{"compound": "Sr₂NbTiO₆", "space_group": "P4/mmm, #123", "system": "+3% biaxial strain in the (110) plane, other dimensions held", "method": "DFT-PBEsol", "total energy per atom referenced to zero strain [meV/atom]": 26.94, "average in-plane stress (tensile positive) [GPa]": 11.11}
{"compound": "SnGe₂SiO₈", "space_group": "C2/m, #12", "system": "-3% biaxial strain in the (001) plane", "method": "rigid-ion Morse (force field)", "total energy per atom referenced to zero strain [meV/atom]": 28.48, "average in-plane stress (tensile positive) [GPa]": -16.12}
{"compound": "Nb3W2Mo2", "space_group": "Fmm2", "system": "+2.25% biaxial strain in the (001) plane", "method": "PET-OMat-S (machine-learned potential)", "total energy per atom referenced to zero strain [meV/atom]": 15.61, "average in-plane stress (tensile positive) [GPa]": 6.201}
{"compound": "GeSi₃O₈", "space_group": "P4̄, #81", "system": "+2% uniaxial strain along [100]", "method": "DFT-PBEsol", "total energy per atom referenced to zero strain [meV/atom]": 0.706, "uniaxial stress (+ tensile, − compressive) [GPa]": 1.157}
{"compound": "ZrSiC₂", "space_group": "P6₃mc, #186", "system": "+2% biaxial strain in the (0001) plane", "method": "PET-OMat-S+D3(BJ) (machine-learned potential)", "total energy per atom referenced to zero strain [meV/atom]": 9.772, "average in-plane stress (tensile positive) [GPa]": 5.730}
{"compound": "Hf₃WO₈", "space_group": "Pmmm, #47", "system": "+3% biaxial strain in the (001) plane, other dimensions held", "method": "DFT-PBEsol", "total energy per atom referenced to zero strain [meV/atom]": 33.86, "average in-plane stress (tensile positive) [GPa]": 16.55}
{"compound": "Na₃Cu₅O₄", "space_group": "Cm, #8", "system": "-0.8% biaxial strain in the (001) plane", "method": "DFT-PBEsol", "total energy per atom referenced to zero strain [meV/atom]": 0.603}
{"compound": "MgZn₂HgSe₄", "space_group": "Pmm2, #25", "system": "+1% biaxial strain in the (001) plane, other dimensions held", "method": "DFT-PBE", "total energy per atom referenced to zero strain [meV/atom]": 1.525, "average in-plane stress (tensile positive) [GPa]": 1.012}
{"compound": "Pb₄SSe₃", "space_group": "P4/mmm, #123", "system": "-3% uniaxial strain along [001]", "method": "PET-OMat-S (machine-learned potential)", "total energy per atom referenced to zero strain [meV/atom]": 10.42, "uniaxial stress (+ tensile, − compressive) [GPa]": -4.049}
{"compound": "Sn₃Ge₂SiN₈", "space_group": "Pm, #6", "system": "-1% biaxial strain in the (001) plane", "method": "DFT-r2SCAN", "total energy per atom referenced to zero strain [meV/atom]": 2.393, "average in-plane stress (tensile positive) [GPa]": -2.495}
{"compound": "VOBr", "system": "ultrathin sheet, +2% uniaxial strain along a shortest lattice vector", "method": "CHGNet 0.3.0 (machine-learned potential)", "total energy per atom referenced to zero strain [meV/atom]": 1.381, "uniaxial stress (tension positive) [N/m]": 1.005}
{"compound": "Co₂Al₅", "space_group": "C2/m, #12", "system": "+2.4% biaxial strain in the (100) plane", "method": "PET-OMAD-S (machine-learned potential)", "total energy per atom referenced to zero strain [meV/atom]": 10.60, "average in-plane stress (tensile positive) [GPa]": 4.955}
{"compound": "TiVO₄", "space_group": "Cmmm, #65", "system": "+0.5% biaxial strain in the (010) plane", "method": "PET-OMat-S (machine-learned potential)", "total energy per atom referenced to zero strain [meV/atom]": 0.876, "average in-plane stress (tensile positive) [GPa]": 2.608}
{"compound": "Ti₂S₃O", "space_group": "Amm2, #38", "system": "+1.6% uniaxial strain along [010], other dimensions held", "method": "DFT (LDA)", "remark": "doubtful: it includes the strain energy of another functional's geometry", "total energy per atom referenced to zero strain [meV/atom]": 7.459}
{"compound": "tetragonal perovskite BaTiO₃", "system": "+1.6% biaxial strain in the (110) plane, other dimensions held", "method": "DFT-r2SCAN", "total energy per atom referenced to zero strain [meV/atom]": 5.638, "average in-plane stress (tensile positive) [GPa]": 4.661}
{"compound": "Li₃Ag", "space_group": "Fm3̄m, #225", "system": "+1.6% biaxial strain in the (001) plane", "method": "MACE-MPA-0 (machine-learned potential)", "total energy per atom referenced to zero strain [meV/atom]": 0.190, "average in-plane stress (tensile positive) [GPa]": 0.137}
{"compound": "Pb2SSe", "space_group": "P4/mmm", "system": "+2.4% biaxial strain in the (001) plane", "method": "PET-MAD-S 1.6 (machine-learned potential)", "total energy per atom referenced to zero strain [meV/atom]": 12.34, "average in-plane stress (tensile positive) [GPa]": 2.749}
{"compound": "Pb₄S₃Se", "space_group": "Pmmm, #47", "system": "-2.4% biaxial strain in the (001) plane", "method": "DFT-PBEsol", "total energy per atom referenced to zero strain [meV/atom]": 11.02, "average in-plane stress (tensile positive) [GPa]": -2.838}
{"compound": "CdZnS₂", "space_group": "P3m1, #156", "system": "+1% biaxial strain in the (0001) plane", "method": "PET-OMat-S (machine-learned potential)", "total energy per atom referenced to zero strain [meV/atom]": 1.536, "average in-plane stress (tensile positive) [GPa]": 1.040}
{"compound": "LuZn₃PAs₂", "space_group": "P6̄m2, #187", "system": "+1% uniaxial strain along [0001]", "method": "PBEsol+U", "total energy per atom referenced to zero strain [meV/atom]": 1.203, "uniaxial stress (+ tensile, − compressive) [GPa]": 1.626}
{"compound": "wurtzite MgTe", "space_group": "P6₃mc, #186", "system": "+3% biaxial strain in the (10-10) plane", "method": "PET-MAD-S 1.6 (machine-learned potential)", "total energy per atom referenced to zero strain [meV/atom]": 10.15, "average in-plane stress (tensile positive) [GPa]": 1.599}
{"compound": "2H-WSe₂", "system": "+3% biaxial strain in the (0001) plane", "method": "GFN1-xTB (tight binding)", "total energy per atom referenced to zero strain [meV/atom]": 20.30, "average in-plane stress (tensile positive) [GPa]": 5.464}
{"compound": "Mn₄ZnO₈", "space_group": "C2/m, #12", "system": "+2.4% biaxial strain in the (001) plane", "method": "DFT-PBE", "remark": "doubtful", "total energy per atom referenced to zero strain [meV/atom]": 10.78}
{"compound": "HfSnSe4", "space_group": "C2/m", "system": "+1.2% biaxial strain in the (100) plane", "method": "PET-OMat-S+D3(BJ) (machine-learned potential)", "total energy per atom referenced to zero strain [meV/atom]": 2.789, "average in-plane stress (tensile positive) [GPa]": 1.465}
{"compound": "vacancy-ordered double perovskite Rb₂SnBr₆", "system": "+1.5% biaxial strain in the (110) plane", "method": "DFT-PBEsol", "total energy per atom referenced to zero strain [meV/atom]": 1.002, "average in-plane stress (tensile positive) [GPa]": 0.349}
{"compound": "zincite (ZnO)", "system": "+2% uniaxial strain along [0001]", "method": "Tersoff (force field)", "total energy per atom referenced to zero strain [meV/atom]": 2.211, "uniaxial stress (+ tensile, − compressive) [GPa]": 3.089}
{"compound": "MgCd₂HgTe₄", "space_group": "Pm, #6", "system": "+2.25% shear strain between [010] and [100]", "method": "PET-OMat-S (machine-learned potential)", "total energy per atom referenced to zero strain [meV/atom]": 0.877, "shearing stress (τ) [GPa]": 0.340}
{"compound": "GeSnSi₄N₈", "space_group": "P1, #1", "system": "-1.2% uniaxial strain along [100]", "method": "DFT-PBEsol", "total energy per atom referenced to zero strain [meV/atom]": 1.908, "uniaxial stress (+ tensile, − compressive) [GPa]": -4.610}
{"compound": "NbNiAl₂", "space_group": "I4̄m2, #119", "system": "+3% shear strain between [110] and [001]", "method": "MACE-MPA-0 (machine-learned potential)", "total energy per atom referenced to zero strain [meV/atom]": 2.015, "shearing stress (τ) [GPa]": 1.453}
{"compound": "Ba₂ZrTiO₆", "space_group": "P4/mmm, #123", "system": "+2% biaxial strain in the (100) plane", "method": "DFT-PBE", "total energy per atom referenced to zero strain [meV/atom]": 10.94, "average in-plane stress (tensile positive) [GPa]": 5.937}
{"compound": "Hf₂ZrS₅Te", "space_group": "P3m1, #156", "system": "+2.4% biaxial strain in the (0001) plane, other dimensions held", "method": "PBE+D3(BJ)", "total energy per atom referenced to zero strain [meV/atom]": 10.16, "average in-plane stress (tensile positive) [GPa]": 2.997}
{"compound": "IrCo2Ni", "space_group": "P3m1", "system": "-0.5% uniaxial strain along [1-100]", "method": "PET-OMat-S (machine-learned potential)", "total energy per atom referenced to zero strain [meV/atom]": 0.284, "uniaxial stress (+ tensile, − compressive) [GPa]": -1.529}